Calculated properties

Cd2HgZnTe4 (space group Pm)
functional: Stillinger-Weber (force field)
B_0: 45 GPa

TiWB2 (space group Amm2)
functional: HSE06
electronic density of states near the Fermi level (within about 0.2 eV): 0.147 states/eV per atom

fluorite-type CoSi2 (space group Fm-3m)
functional: HSE06
electronic density of states near the Fermi level (within about 0.2 eV): 0.261 states/eV per atom
Fermi-surface average of v_F: 9.754 10⁵ m/s

Al2TeSe4 (space group I4/m), -1% uniaxial strain along [110]
functional: r²SCAN
unit-cell parameter c: 6.380 angstrom
volumetric mass density: 4.418 g/cm³
average nearest-neighbor distance: 2.474 angstrom
d_min(Te–first shell): 2.838 angstrom
longest Te–neighbour distance in the first coordination sphere: 2.840 angstrom
avg. transverse strain ε_T: 0.099 %

monoclinic KNaYScTe4 (space group P2/m)
functional: LDA
direction-averaged hole mass m_h (harmonic mean): 0.268 m₀

SrCaMg3Ga (space group R3m)
functional: optB86b-vdW
atomic volume: 27 Å³/atom

trigonal Ga3BN3As (space group P3m1)
functional: MACE-MPA-0 (machine-learned potential)
Voigt–Reuss–Hill shear modulus: 73.02 GPa
Hill-averaged Young's modulus: 181.9 GPa
elastic stiffness coefficient c11: 228.5 GPa
elastic stiffness coefficient c12: 80.22 GPa
elastic stiffness coefficient c13: 49.49 GPa
elastic stiffness coefficient c33: 255.3 GPa

tetragonal TiCo3Ga4 (space group P4/mmm), in the MnCo3Ga4 lattice
functional: MACE-MPA-0 (machine-learned potential)
lowest q = 0 optical phonon frequency ν_opt (minus sign if imaginary): 91.97 cm⁻¹